DFT results

ScInS$_{3}$ (#141) by r²SCAN+rVV10, harmonic -> lowest zone-center optical phonon frequency from r2SCAN (imaginary modes shown as negative) 41 cm^-1, maximum Γ-point phonon frequency ω$_{max}$ (r²SCAN, no non-analytic term correction) 383 cm^-1, ω$_{min}$ at cell-doubling q-points (r2SCAN, negative if imaginary) 28 cm^-1, largest-magnitude imaginary frequency in the r2SCAN phonon spectrum (shown as negative, 0 if none) 0 cm^-1, r²SCAN maximum phonon frequency ω$_{max}$ 392 cm^-1, mean vibrational frequency from the r²SCAN functional 210 cm^-1
Ba3Sc(CO3)F7 (Cmcm) by HSE06+D3 -> calculated E$_{gap}$ 7.22 eV
SrZn$_{2}$O$_{3}$ (#36) by GGA-PBEsol -> PBEsol orientation-averaged coefficient of linear thermal expansion α at 300 K in the full quasiharmonic approximation 5.6 10⁻⁶/K, PBEsol share of the thermal expansion from γ > 0 modes offset by γ < 0 modes at 300 K 18 %, minimum principal thermal expansion coefficient at 300 K (PBEsol) -3.9 10⁻⁶/K, largest principal CTE at 300 K from PBEsol 17.4 10⁻⁶/K
La$_{3}$YS$_{6}$ (#148) by r²SCAN+rVV10 -> E$_{f}$ -2.46 eV/atom